First-principles data

Q: What does r²SCAN give for rhombohedral Y₂Ni₅Zn₁₂ intermetallic (space group R-3m)?
A: The ε′(633 nm) is -8.4 and the imaginary part of the relative permittivity at 633 nm is 15.

Task: estimate the r²SCAN result for Li4Ge5O12 (space group P-1).
Answer: electron density-of-states effective mass 0.45 m₀, Nc at 300 K 7.5e+18 per cm³, energy difference between the first and second conduction bands 1.50 eV, hole effective mass mh* 11 m₀, mh* (DOS) 12 m₀ and NV (300 K) 1e+21 per cm³

Q: What does r²SCAN give for orthorhombic SrAuSn intermetallic (space group Pnma)?
A: The interband imaginary permittivity ε″ at 0.5 eV is 17, the interband imaginary permittivity ε″ at 0.75 eV is 24, the interband imaginary permittivity ε″ at 1 eV is 25, the interband imaginary permittivity ε″ at 1.25 eV is 22, the interband imaginary permittivity ε″ at 1.5 eV is 16 and the interband imaginary permittivity ε″ at 2 eV is 18.

Q: What does r²SCAN give for monoclinic Ce₈VS₁₇ (cerium vanadium sulfide) (space group C2/m)?
A: The Ce 5d orbital occupancy per atom is 2.1, the Ce 4f orbital occupancy per atom is 1.0, the band center ε_4f − E_VBM of occupied Ce states is -1.41 eV, the V 3d orbital occupancy per atom is 3.6, the band center ε_3d − E_VBM of occupied V states is -2.09 eV and the S 3p orbital occupancy per atom is 4.5.

Task: estimate the r²SCAN result for trigonal La₃Zn₂Ge (lanthanum zinc germanide) (space group P-3m1).
Answer: Ge 4s orbital occupancy per atom 1.4, EF-referenced center of mass of the occupied Ge 4s partial DOS -7.99 eV, Ge 4p orbital occupancy per atom 2.9 and EF-referenced center of mass of the occupied Ge 4p partial DOS -1.74 eV

Q: What does r²SCAN give for tetragonal MnAu₂ intermetallic (space group I4/mmm)?
A: The intraband plasma frequency is 6.85 eV, the Fermi-surface rms average of vF is 9.63 ×10⁵ m/s, the ρ·λ is 11.2 ×10⁻¹⁶ Ω m², the minimum plasma energy ħω_p is 6.76 eV, the ħω_p (max) is 6.90 eV and the resistivity–mean free path product along the best axis is 10.9 ×10⁻¹⁶ Ω m².

Q: What does r²SCAN give for monoclinic Mg₂Cu₂Ge (magnesium copper germanide) (space group C2/c)?
A: The spectral extent of optical hyperbolicity is 0.00 eV and the average interband ε₂ between 800 and 2500 nm is 39.

Task: estimate the r2SCAN+rVV10 shifted to the HSE06 gap result for monoclinic ClF₂RbSn (space group Cm).
Answer: zero-frequency electronic refractive index 1.72, electronic contribution to the dielectric constant 2.95, real refractive index (589 nm) 1.76, zero-frequency electronic birefringence Δn(0) 0.151, Δn at 589 nm 0.182 and Vd 23

Task: estimate the r²SCAN result for hexagonal V₄AuGaN₂ (vanadium gold gallium nitride) (space group P-6m2).
Answer: unscreened free-electron (Drude) plasma energy 3.27 eV, minimum unscreened plasma energy over polarizations 1.94 eV, lowest plasmon energy 13.92 eV, total solar absorptance of an opaque surface 41 %, VLT (10 nm film) 19 % and spectral extent of optical hyperbolicity 0.00 eV

Q: What does r²SCAN give for tetragonal Sr₂Ag₃Zn₄Ga intermetallic (space group P-4m2)?
A: The Fermi-level density of states is 0.46 per eV per atom.

Q: What does r²SCAN give for Sr2Mn3Sb2O2 (space group I4/mmm)?
A: The shear modulus G is 40.7 GPa, the tensile modulus is 99.6 GPa, the Poisson's ratio is 0.22, the mass density is 5.70 g/cm^3, the bulk modulus B is 58.3 GPa and the elastic anisotropy index Aᵁ is 0.24.

Q: What does r²SCAN give for monoclinic LaAg₂Sn₂ intermetallic (space group P2₁/m)?
A: The mean Bader basin volume V_Bader of La is 25.2 Å³, the mean Bader basin volume V_Bader of Ag is 22.7 Å³ and the mean Bader basin volume V_Bader of Sn is 26.3 Å³.